Calculated properties

r²SCAN+rVV10 gives Rb4La3BiS8 in R-3m an electron mass (in the ab plane) of 0.83 m_e and an electron mass (along c) of 0.75 m_e. r2SCAN meta-GGA predicts that RbPtPb in C2/m, #12 has a field gradient Vzz (Rb) of -5.82 ×10²¹ V/m², a field gradient's asymmetry (Rb) of 0.00, a quadrupole coupling size (Rb) of 18.8 MHz, a highest NQR line (Rb) of 9.40 MHz, a field gradient Vzz (Pb) of 37.6 ×10²¹ V/m² and a field gradient's asymmetry (Pb) of 0.62. r2SCAN meta-GGA gives La2Pt4SnGe3 in P-4m2 a states at the Fermi level per eV per atom of its element (Ge 4p) of 0.48. r2SCAN meta-GGA predicts that Zr5Ag in P4/mmm has a width of hyperbolic range of 0.00 eV and a mean interband ε2 from 800 to 2500 nm of 48.